compound	case	functional	remark	¹⁷O NMR quadrupolar coupling parameter C_Q [MHz]
a-InGaZnO4 (low density, 5.24 g/cc)	O atom (bonded to 2 Ga and 1 Zn; 3.46 Å from the defect) at an O vacancy (charge 0; the missing O was bonded to 2 In, 1 Ga and 1 Zn; nearest metals Ga at 1.6 Å, Zn at 1.7 Å, In at 2.5 Å, In at 3.2 Å and Ga at 3.8 Å)	LAK on r2SCAN geometries	such values missed their lab check; a learned potential made the glass	4.47
non-crystalline In–Ga–Zn oxide with [In]:[Ga]:[Zn] = 10:1:1	O atom (bonded to 3 In and 1 Zn; 2.78 Å from the defect) at an O vacancy (charge +2; the missing O was bonded to 3 In and 1 Zn; nearest metals Zn at 2.1 Å, In at 2.2 Å, In at 2.3 Å, In at 2.3 Å and Ga at 3.4 Å)	HSE06 on r2SCAN geometries	such values missed their lab check; a learned potential made the glass	3.46